According to DFT-HSE06, the beryllium-indium pair (Be_Ga–In_Ga) in beta-gallia (charge 0, spin 1/2, on the Ga site with 4 O at a mean 1.84 Å and the Ga site with 6 O at a mean 2.00 Å, about C1 symmetry, nucleus: O with 1 Be at 1.84 Å, 1 Ga at 2.10 Å and 1 In at 2.22 Å, with the most spin) has a principal ¹⁷O hyperfine value (smallest in size) of 79.5 MHz, a principal ¹⁷O hyperfine value (middle in size) of 80.2 MHz, a principal ¹⁷O hyperfine value (largest in size) of -311 MHz and a core-polarization part of the isotropic ¹⁷O hyperfine coupling of 112 MHz.